Simulation summary

* C9 Ge1 In1 Mg4 Mo6 Ta6 in Cm, no. 8: r2SCAN volume 14 Å³ per atom
* La2 Mn1 O4 in I4/mmm, no. 139: r2SCAN volume 14 Å³ per atom
* Al1 Br6 La1 in C2/c, no. 15: r2SCAN+U, at the ground state's structure estimated depth of Ce³⁺'s 5d level below the conduction band 0.81 eV
* In5 Rh6 Ta1 (0001) surface in R3m, no. 160: RPBE adsorption energy of H by RPBE -0.17 eV, adsorption energy of S by RPBE -0.57 eV, adsorption energy of H less that of S by RPBE 0.40 eV